Calculated properties

SOGGA predicts that O substituting for N in a sheet of HfNAt (1 in 8) (remark: doubtful: it includes the strain energy of another functional's geometry) has a substitution energy E$_{sub}$ of -1.56 eV.

r²SCAN gives Cr at the Al position (CrAl) in aluminium nitride (Fm$\bar{3}$m) (1 in 27) (remark: doubtful) a substitution energy E$_{sub}$ of 1.39 eV.

vdW-DF-cx gives Ir at the Ru position (IrRu) in InRuNb$_6$ (Pm$\bar{3}$) (1 in 4) (remark: doubtful: it includes the strain energy of another functional's geometry) a substitution energy E$_{sub}$ of -0.88 eV.

PBEsol predicts that Eu at the Ba position (EuBa) in Ba$_2$N$_2$At (P$\bar{1}$) (1 in 12) has a substitution energy E$_{sub}$ of -0.11 eV.

r²SCAN gives In at the Ge position (InGe) (site 1 of 2) in LaGe$_2$TaO$_8$ (I$\bar{4}$) (1 in 4) a substitution energy E$_{sub}$ of 1.11 eV.

MACE-MPA-0 (machine-learned potential) predicts that Hf at the Sc position (HfSc) (10-fold site) in FeSc$_3$Si$_3$ (C2/m) (1 in 18) has a substitution energy E$_{sub}$ of -0.03 eV.

PBEsol predicts that N substituting for S (next to 2 Hg and 4 Mg) in Mg3HgS4 (Cmmm) (1 in 16) has a substitution energy E$_{sub}$ of 3.12 eV.

r²SCAN gives In at the Al position (InAl) (site 3 of 4) in Al$_4$GaP$_2$As$_3$ (Cm) (1 in 12) a substitution energy E$_{sub}$ of 0.65 eV.